DFT results

[PBEsol] Sm3BiN [Pm-3m] (remark: 4f levels left out): theoretical band gap = 0.00 eV
[r2SCAN+rVV10] NaBaBi [F-43m, No. 216]: net moment = 0.00 μB/atom
[r2SCAN+U] Na4FeO2F3 [P21/m] (remark: the magnetic order is undecided): net moment = 0.50 μB/atom
[PBEsol] NaGaTi2O6 [Amm2, No. 38], compare: mixture: band gap in PBEsol = 2.77 eV
[r2SCAN+rVV10 with independent particles and HSE06's gap, where absorption reaches 1 per μm] TaI3Br [Cm, No. 8], gap: HSE06, wavelength: 589, thickness: 500 (remark: by direct transitions alone, 0.23 eV above the indirect gap): photon energy at which absorption reaches 1 per μm = 1.69 eV
[r2SCAN+rVV10] Li4Ag2Al [Cmmm]: energy of formation = -0.12 eV/atom
[r2SCAN] SrNi2As2 [P4/nmm, No. 129]: energy of formation = -0.70 eV/atom
[PBE] Fe4Co3Ge [R-3m]: theoretical band gap = 0.00 eV